DFT results

Calculations on the (112̄0) MoNi₂Si₃ surface (#160) (t_film = 3.7 Å) with r²SCAN yield a work function of 4.66 eV.
With r²SCAN, we obtain for the (110) surface of Hf3Zr2C5 (I4/mmm) (9.3 Å film) a work function of 3.97 eV.
Calculations on the (101̄0) Fe₇GaAl₄ surface (#164) (t_film = 7.0 Å) with r²SCAN (remark: doubtful: the cells may differ in a second way, such as a distortion that only some of them made, so their differences needn't come from the stated change) yield a work function of 4.34 eV.
Calculations on the (112̄0) HgP₂ surface (#8) (t_film = 8.3 Å) with HISS+SOC (remark: doubtful) yield a work function of 4.80 eV.
With TM, we obtain for the (100) V₃C surface (#59) (t_film = 10.4 Å) a work function of 4.74 eV.
Calculations on the (110) surface of Fe5WSi4 (P4/mmm) (5.8 Å film) with HSE06 yield a work function of 4.76 eV.
Calculations on the (110) RhAg₈ surface (#139) (t_film = 12.0 Å) with r²SCAN yield a work function of 4.24 eV.
With HSE06, we obtain for the (101̄0) BaY₂S₃ surface (#164) (t_film = 6.9 Å) a work function of 3.66 eV.
With HSE06, we obtain for the (110) MgNbOsGa surface (#216) (t_film = 15.5 Å) (remark: doubtful) a work function of 4.24 eV.
Calculations on the (110) surface of ZrPdIn2 (Cmcm) (8.1 Å film) with LDA yield a work function of 3.74 eV.
With HSEsol, we obtain for the (11-20) surface of Ru2Co3Ni (P3m1) (3.9 Å film) (remark: doubtful) a work function of 4.31 eV.
Calculations on the (110) Sc₄Te₄Se surface (#12) (t_film = 15.1 Å) with SG4 yield a work function of 3.61 eV.
Calculations on the (100) Sc₂ZrIn surface (#139) (t_film = 10.9 Å) with LDA yield a work function of 3.65 eV.
Calculations on the (010) CaAg₃Ga₃ surface (#11) (t_film = 6.5 Å) with r²SCAN yield a work function of 3.88 eV.
With PBEsol, we obtain for the (110) SrNi₂In₂ surface (#12) (t_film = 11.4 Å) a work function of 4.05 eV.
With PBEsol, we obtain for the (110) Cs₂TaBr₂I₄ surface (#12) (t_film = 6.4 Å) a work function of 3.75 eV.
With HSE06, we obtain for a sheet of InSbTe2 a work function of 3.98 eV.
With SCAN+rVV10, we obtain for the (10-10) surface of Hf3NbAl2 (P-3m1) (8.3 Å film) a work function of 3.92 eV.
With PBEsol, we obtain for a (100) film of SrCuO2 (about 9 Å thick, with Co for the outermost Cu) a work function of 2.91 eV.
Calculations on the (100) Ti₂Nb₅Mo surface (#139) (t_film = 4.6 Å) with r2SCAN+D3(BJ)-ATM yield a work function of 4.39 eV.
With r2SCAN+SOC, we obtain for the (100) surface of YRuSn3 (I4mm) (9.3 Å film) (remark: doubtful: the cells may differ in a second way, such as a distortion that only some of them made, so their differences needn't come from the stated change) a work function of 4.27 eV.
Calculations on the (101) IrRh₂Al₃ surface (#123) (t_film = 11.3 Å) with LDA yield a work function of 4.27 eV.
With r2SCAN+rVV10, we obtain for a two-dimensional (2D) nanosheet of GaSnTe (#166) (1L) a work function of 4.38 eV.
With optB88-vdW, we obtain for the (110) surface of IrPdCuGa (F-43m) (8.4 Å film) a work function of 5.21 eV.
With SG4, we obtain for a (001) film of MgY2Se3 (about 9 Å thick (on the ordered crystal's own axes)) a work function of 2.26 eV.
Calculations on the (11-20) surface of RhAl3 (P63/mmc) (4.3 Å film) with r²SCAN yield a work function of 4.68 eV.
Calculations on the (110) surface of MgWRh2 (P4/mmm) (4.0 Å film) with LDA yield a work function of 4.76 eV.
Calculations on the (101̄0) surface of Ta₂C (ditantalum carbide) (#162) (t_film = 10.9 Å) with r²SCAN yield a work function of 3.72 eV.
Calculations on the (001) surface of La2Rh2Zn (C2/c) (3.8 Å film) with r2SCAN+D3(BJ) yield a work function of 2.78 eV.
Calculations on the (100) LaAg₂Al₂ surface (#139) (t_film = 4.5 Å) with SOGGA yield a work function of 3.83 eV.
Calculations on the (110) RhPdGa surface (#107) (t_film = 12.3 Å) with PBEsol yield a work function of 5.01 eV.
Calculations on a two-dimensional (2D) nanosheet of ScTeSe₄ (#12) (2-layer slab) with rVV10 yield a work function of 5.96 eV.